Calculated properties

Task: estimate the HSE06 on r²SCAN geometries result for an O atom (bonded to 2 Ga and 1 Zn at 1.81 to 2.00 Å) in amorphous InGaZnO4 of low density (5.24 g/cm³) (defect-free, quenched sample 8) (remark: such values missed their lab check; a learned potential made the glass).
Answer: ¹⁷O C_Q 5.51 MHz

Task: estimate the LAK on r²SCAN geometries result for an O atom (bonded to 2 In and 1 Ga; 3.11 Å from the defect) at an O vacancy holding one H (charge +1; as H on metal; the missing O was bonded to 4 In; nearest metals In at 2.2 Å, In at 2.3 Å, In at 2.4 Å, In at 2.5 Å and In at 3.7 Å) in amorphous In-Ga oxide (In:Ga = 1:1) (remark: such values missed their lab check; a learned potential made the glass).
Answer: ¹⁷O C_Q 5.64 MHz

Q: What does r²SCAN give for an O atom (bonded to 1 In and 4 Zn; 2.64 Å from the defect) at an O vacancy holding one H (charge -1; as H on metal; the missing O was bonded to 2 In and 2 Zn; nearest metals Zn at 1.8 Å, In at 2.0 Å, In at 2.3 Å, Zn at 2.4 Å and Zn at 3.3 Å) in amorphous In-Zn-O with In:Zn = 1:3 (remark: such values missed their lab check; a learned potential made the glass; it may ionize in a larger cell; metals trap two of the electrons, and in HSE06 such forms are almost never as stable as charge +1)?
A: The ¹⁷O C_Q is -3.02 MHz and the asymmetry parameter of the nuclear quadrupole interaction is 0.80.

Q: What does HSE06 on r²SCAN geometries give for an O atom (bonded to 3 In and 1 Zn; 3.00 Å from the defect) at interstitial H (charge +1; as a hydroxyl; nearest metals Ga at 2.3 Å, Zn at 2.5 Å, In at 2.5 Å, Ga at 2.6 Å and Zn at 2.9 Å) in amorphous In-Ga-Zn oxide (In:Ga:Zn = 2:1:2) (remark: such values missed their lab check; a learned potential made the glass)?
A: The ¹⁷O C_Q is 2.11 MHz.

Q: What does r²SCAN give for an O atom (bonded to 1 In and 3 Zn; 3.36 Å from the defect) at interstitial H (charge +1; as a hydroxyl; nearest metals In at 2.3 Å, Zn at 2.5 Å, In at 2.6 Å, Zn at 3.0 Å and In at 3.1 Å) in amorphous In-Ga-Zn oxide (In:Ga:Zn = 2:1:3) (remark: such values missed their lab check; a learned potential made the glass)?
A: The ¹⁷O C_Q is 1.82 MHz and the asymmetry parameter of the nuclear quadrupole interaction is 0.84.

Task: estimate the HSE06 on r²SCAN geometries result for an O atom (bonded to 2 In and 1 Ga at 1.86 to 2.19 Å) in amorphous InGaZnO_x (In/Ga/Zn molar ratio 4/2/3) (defect-free, quenched sample 6) (remark: such values missed their lab check; a learned potential made the glass).
Answer: ¹⁷O C_Q 4.37 MHz

Task: estimate the LAK on r²SCAN geometries result for an O atom (bonded to 2 In and 2 Ga at 1.88 to 2.51 Å) in amorphous InGaZnO_x (In/Ga/Zn molar ratio 2/1/1) (defect-free, quenched sample 4) (remark: such values missed their lab check; a learned potential made the glass; the sign means little, as η is near 1).
Answer: ¹⁷O C_Q -2.61 MHz

Q: What does r²SCAN give for an O atom (bonded to 3 Ga; 3.81 Å from the defect) at an O vacancy (charge +2; the missing O was bonded to 1 Ga and 2 Zn; nearest metals Zn at 2.4 Å, Zn at 2.6 Å, Ga at 2.8 Å, Ga at 3.4 Å and Ga at 3.4 Å) in amorphous InGaZnO_x (In/Ga/Zn molar ratio 1/3/2) (remark: such values missed their lab check; a learned potential made the glass)?
A: The ¹⁷O C_Q is 5.66 MHz and the asymmetry parameter of the nuclear quadrupole interaction is 0.41.

Task: estimate the r²SCAN result for an O atom (bonded to 1 In and 2 Ga; 2.76 Å from the defect) at interstitial H (charge +1; as a hydroxyl; nearest metals Ga at 2.4 Å, In at 2.5 Å, Ga at 2.6 Å, In at 2.7 Å and Ga at 2.8 Å) in amorphous In-Ga-O with In:Ga = 1:2 (remark: such values missed their lab check; a learned potential made the glass).
Answer: ¹⁷O C_Q 4.03 MHz and asymmetry parameter of the nuclear quadrupole interaction 0.84

Task: estimate the LAK on r²SCAN geometries result for an O atom (bonded to 1 Ga and 3 Zn at 1.88 to 2.05 Å) in amorphous InGaZnO_x (In/Ga/Zn molar ratio 1/3/6) (defect-free, quenched sample 2) (remark: such values missed their lab check; a learned potential made the glass).
Answer: ¹⁷O C_Q 2.83 MHz

Q: What does LAK on r²SCAN geometries give for an O atom (bonded to 1 Ga and 3 Zn; 2.85 Å from the defect) at an O vacancy (charge 0; the missing O was bonded to 1 In, 1 Ga and 1 Zn; nearest metals Ga at 1.6 Å, Zn at 1.8 Å, In at 2.0 Å, Zn at 3.4 Å and Ga at 3.5 Å) in amorphous InGaZnO_x (In/Ga/Zn molar ratio 1/2/1) (remark: such values missed their lab check; a learned potential made the glass)?
A: The ¹⁷O C_Q is -1.07 MHz.

Task: estimate the LAK on r²SCAN geometries result for an O atom (bonded to 2 In and 2 Zn; 3.72 Å from the defect) at an O vacancy holding two H (charge +2; as one H on metal and a hydroxyl; the missing O was bonded to 2 In and 2 Zn; nearest metals In at 2.0 Å, Zn at 2.2 Å, In at 2.4 Å, Zn at 2.7 Å and Zn at 3.1 Å) in amorphous InGaZnO_x (In/Ga/Zn molar ratio 3/1/1) (remark: such values missed their lab check; a learned potential made the glass; the sign means little, as η is near 1).
Answer: ¹⁷O C_Q 2.46 MHz